Calculations on MgNiAl4 [#51] with r2SCAN yield a mean Bader basin volume V_Bader of Mg of 7.0 Å^3, a mean Bader basin volume V_Bader of Ni of 31.6 Å^3 and a mean Bader basin volume V_Bader of Al of 14.6 Å^3.